| Compound | Space group | Theory | V/N [Å³ per atom] |
|---|---|---|---|
| CaSn2P2 | P63/mmc | r2SCAN+rVV10 | 29 |